The (110) facet of CoIrZnAl (F-43m) was studied in r2SCAN (remark: on (110), O next to Al, H to Ir), where its energy barrier for H2O dissociation from the molecularly adsorbed state (r²SCAN) equals 0.41 eV and its DFT-r2SCAN transition-state energy for bond cleavage in H2O equals -0.14 eV.

Within r2SCAN+U, KBa7Cu4(AsO4)7(SO4) (Pm) is found to have an atomic volume of 17.1 Å^3/atom.

The (10-12) facet of alpha-Si3N4 was studied in r2SCAN, where its surface formation energy equals 2.94 J/m2. Experiment gives Si3N4 (phase not stated) a mean surface energy of 1.8 J/m² (clean powder surface).

Within r2SCAN, IrPt20Cu7Au4 (P4/mmm) is found to have a density of 18.71 g/cm3, an energy above the convex hull of competing phases of 56 meV per atom, an energy of cohesion of 5.12 eV atom⁻¹ and a density of states at the Fermi energy of 0.95 per eV per atom.

Within r2SCAN, Mg2Ti3N2 (P63/mmc) is found to have a magnetic moment of 0.00 μ_B/atom.

The neutral V_N defect in Li32ScHf15N31 (Cm) (N-rich conditions) was studied in r2SCAN, where its defect formation energy equals 4.56 eV.

Sc3InO6 (Ibca) was studied in r2SCAN, where its magnetic moment equals 0.00 μ_B/atom.

Within r2SCAN+rVV10, 2H-MoS2 (P63/mmc) is found to have a density of 4.90 g/cm3, an energy above the convex hull of competing phases of -258 meV per atom and an energy of cohesion of 5.04 eV atom⁻¹. Experimentally, it has a density of 4.92 g/cm³ (molybdenite) and a cohesive energy of 5.13 eV per atom (heats of formation).

NiPd11Zn4 (P-42m) was studied in r2SCAN, where its compression modulus equals 169 GPa.

KAsS2 (R-3) was studied in r2SCAN+rVV10, where its shear elastic modulus equals 8 GPa and its Young's modulus (Y) equals 22 GPa.

Within r2SCAN, TaSn2 (Fddd) is found to have an E_f of 0.01 eV atom⁻¹.

Within r2SCAN, the neutral V_S defect in CaYPS (Pmmn) is found to have a change in net magnetic moment per vacancy of 1.01 μB.